monoclinic HfO2 (space group P21/c), In on Hf's site next to interstitial H, net spin 1 μB at charge -1 and 0 μB at charge -2, in a metastable form at charge -1 by DD-r²SCAN + one-dimensional multiphonon theory with HSE06 coupling (remark: one charge is never the lowest (negative U); the pair isn't bound at some charges; such values missed their lab check badly, and real capture can be far faster) => direct multiphonon capture cross-section at 300 K (electron capture at charge -1) 1.5e-19 cm²
rutile SnO2, S-on-O substitution, μ_tot(q = +1) = 1 μB, μ_tot(q = 0) = 0 μB by HSE06 + one-dimensional multiphonon theory (remark: one charge is never the lowest (negative U); other routes probably dominate; depends on where the coupling is taken; such values missed their lab check badly, and real capture can be far faster) => direct multiphonon capture cross-section at 300 K (electron capture at charge +1) 4.7e-21 cm², direct multiphonon capture cross-section at 150 K (electron capture at charge +1) 2.4e-21 cm², direct multiphonon capture cross-section at 450 K (electron capture at charge +1) 1e-20 cm², direct multiphonon capture coefficient at 300 K (electron capture at charge +1) 1.2e-13 cm³/s, activation energy of the capture cross-section near 300 K (electron capture at charge +1) 0.04 eV
α-Al2O3 (space group R-3c), Cu on Al's site, net spin 2 μB at charge 0 and 1 μB at charge -1 by HISS + one-dimensional multiphonon theory with HSE06 coupling (remark: the carrier changes its orbital on the way; other routes probably dominate; such values missed their lab check badly, and real capture can be far faster) => direct multiphonon capture cross-section at 300 K (hole capture at charge -1) 8.1e-21 cm²
β-Ga2O3, F-on-O substitution complexed with a vacancy on the Ga sublattice, CN(Ga site) = 4 O at 1.84 Å on average, CN(O site) = 3 Ga at 1.91 Å on average, total moment 3 μ_B in the +1 charge state and 2 μ_B in the 0 charge state, using the metastable structure of the +1 charge state by r²SCAN + one-dimensional multiphonon theory with HSE06 coupling (remark: one charge would lose its carrier to a band; the host also self-traps holes; from an extrapolated curve; such values missed their lab check badly, and real capture can be far faster) => direct multiphonon capture cross-section at 300 K (hole capture at charge 0) 3.5e-18 cm²
cubic Sc2O3 (space group Ia-3), interstitial H, net spin 1 μB at charge 0 and 0 μB at charge -1 by DD-r²SCAN + one-dimensional multiphonon theory with HSE06 coupling (remark: one charge is never the lowest (negative U); such values missed their lab check badly, and real capture can be far faster) => direct multiphonon capture cross-section at 300 K (electron capture at charge 0) 1.2e-24 cm²
zinc-blende InP (space group F-43m), Na on In's site, net spin 1 μB at charge -1 and 0 μB at charge -2 by r²SCAN + one-dimensional multiphonon theory with HSE06 coupling (remark: from an extrapolated curve; such values missed their lab check badly, and real capture can be far faster) => direct multiphonon capture cross-section at 300 K (electron capture at charge -1) 8.7e-20 cm²
diamond cubic Si (space group Fd-3m), Zn on Si's site next to interstitial O, net spin 1 μB at charge -1 and 0 μB at charge -2 by r²SCAN + one-dimensional multiphonon theory with HSE06 coupling (remark: the pair isn't bound at some charges; one vibration describes it poorly; such values missed their lab check badly, and real capture can be far faster) => direct multiphonon capture cross-section at 300 K (electron capture at charge -1) 8.8e-18 cm²
β-Si3N4 (space group P63/m), Si on N's site next to interstitial H, on the N site with 3 Si neighbours at a mean 1.73 Å, net spin 0 μB at charge +2 and 1 μB at charge +1, in a metastable form at charge +1 by HSE06 + one-dimensional multiphonon theory (remark: one charge is never the lowest (negative U); the pair isn't bound at some charges; other routes probably dominate; depends on where the coupling is taken; such values missed their lab check badly, and real capture can be far faster) => direct multiphonon capture cross-section at 300 K (electron capture at charge +2) 2.2e-20 cm², direct multiphonon capture cross-section at 150 K (electron capture at charge +2) 3.2e-20 cm², direct multiphonon capture cross-section at 450 K (electron capture at charge +2) 2.7e-20 cm², direct multiphonon capture coefficient at 300 K (electron capture at charge +2) 3e-13 cm³/s, activation energy of the capture cross-section near 300 K (electron capture at charge +2) 0.00 eV
InGaZnO4 (space group P2/m), F on O's site next to interstitial F, with its cations ordered, on the O site with 2 Ga + 2 Zn neighbours at a mean 1.99 Å, net spin 2 μB at charge +2 and 1 μB at charge +1, in a metastable form at charge +1 by HSE06 + one-dimensional multiphonon theory (remark: from an extrapolated curve; other routes probably dominate; such values missed their lab check badly, and real capture can be far faster) => direct multiphonon capture cross-section at 300 K (electron capture at charge +2) 4.9e-22 cm², direct multiphonon capture cross-section at 150 K (electron capture at charge +2) 1.4e-23 cm², direct multiphonon capture cross-section at 450 K (electron capture at charge +2) 9.1e-21 cm², direct multiphonon capture coefficient at 300 K (electron capture at charge +2) 1.1e-14 cm³/s, activation energy of the capture cross-section near 300 K (electron capture at charge +2) 0.18 eV
4H-SiC, B-on-C substitution complexed with a Mg-on-Si substitution, on the quasi-cubic site of C and the quasi-cubic site of Si, net spin 1 μB at charge +2 and 2 μB at charge +1 by r²SCAN + one-dimensional multiphonon theory with HSE06 coupling (remark: it has rearranged away from the named sites; one charge is never the lowest (negative U); the same atoms are lower as another defect; from an extrapolated curve; other routes probably dominate; such values missed their lab check badly, and real capture can be far faster) => direct multiphonon capture cross-section at 300 K (electron capture at charge +2) 6.7e-20 cm², direct multiphonon capture cross-section at 300 K (hole capture at charge +1) 1.1e-20 cm²
hafnium zirconium oxide (HfZrO4) (space group Pc), C-on-O substitution, O site, CN = 1 Hf + 2 Zr, ⟨d⟩ = 2.11 Å, M = 0 μB (q = 0) and 1 μB (q = -1), metastable geometry for q = -1 by r²SCAN + one-dimensional multiphonon theory with HSE06 coupling (remark: one charge is never the lowest (negative U); a lower electronic state was found; one vibration describes it poorly; from an extrapolated curve; other routes probably dominate; such values missed their lab check badly, and real capture can be far faster) => direct multiphonon capture cross-section at 300 K (electron capture at charge 0) 4.5e-18 cm²
hafnon (HfSiO4), Bi-on-Hf substitution, μ_tot(q = +1) = 0 μB, μ_tot(q = 0) = 1 μB by DD-r²SCAN + one-dimensional multiphonon theory with HSE06 coupling (remark: other routes probably dominate; depends on where the coupling is taken; such values missed their lab check badly, and real capture can be far faster) => direct multiphonon capture cross-section at 300 K (hole capture at charge 0) 1.2e-22 cm²
tetragonal SrTiO3, Os-on-Ti substitution, μ_tot(q = +3) = 1 μB, μ_tot(q = +2) = 2 μB by HSE06 + one-dimensional multiphonon theory (remark: the carrier changes its orbital on the way; depends on the cell's size; may include a distortion of the host itself; from an extrapolated curve; other routes probably dominate; such values missed their lab check badly, and real capture can be far faster) => direct multiphonon capture cross-section at 300 K (electron capture at charge +3) 1.8e-20 cm², direct multiphonon capture cross-section at 150 K (electron capture at charge +3) 8.6e-21 cm², direct multiphonon capture cross-section at 450 K (electron capture at charge +3) 6.4e-20 cm², direct multiphonon capture coefficient at 300 K (electron capture at charge +3) 2.1e-13 cm³/s, activation energy of the capture cross-section near 300 K (electron capture at charge +3) 0.06 eV
rock-salt MgO, Hf-on-Mg substitution, μ_tot(q = +1) = 1 μB, μ_tot(q = 0) = 2 μB by DD-r²SCAN + one-dimensional multiphonon theory with HSE06 coupling (remark: other routes probably dominate; such values missed their lab check badly, and real capture can be far faster) => direct multiphonon capture cross-section at 300 K (electron capture at charge +1) 1.5e-17 cm²
diamond-cubic Ge (space group Fd-3m), vacancy of Ge next to a vacancy of Ge, net spin 2 μB at charge -2 and 1 μB at charge -3 by HSE06 + one-dimensional multiphonon theory (remark: the spin is unsure; a lower electronic state was found; less sure for a partly filled level; from an extrapolated curve; other routes probably dominate; such values missed their lab check badly, and real capture can be far faster) => direct multiphonon capture cross-section at 300 K (electron capture at charge -2) 2.5e-19 cm², direct multiphonon capture cross-section at 150 K (electron capture at charge -2) 4.7e-22 cm², direct multiphonon capture cross-section at 450 K (electron capture at charge -2) 3.6e-18 cm², direct multiphonon capture coefficient at 300 K (electron capture at charge -2) 6.4e-12 cm³/s, activation energy of the capture cross-section near 300 K (electron capture at charge -2) 0.20 eV
rutile TiO2 (space group P42/mnm), Hg on Ti's site, net spin 0 μB at charge 0 and 1 μB at charge -1, in a metastable form at charge 0 by HSE06 + one-dimensional multiphonon theory (remark: one charge is never the lowest (negative U); depends on the cell's size; such values missed their lab check badly, and real capture can be far faster) => direct multiphonon capture cross-section at 300 K (electron capture at charge 0) 3.8e-20 cm², direct multiphonon capture cross-section at 150 K (electron capture at charge 0) 1.3e-20 cm², direct multiphonon capture cross-section at 450 K (electron capture at charge 0) 1.6e-19 cm², direct multiphonon capture coefficient at 300 K (electron capture at charge 0) 4.7e-13 cm³/s, activation energy of the capture cross-section near 300 K (electron capture at charge 0) 0.07 eV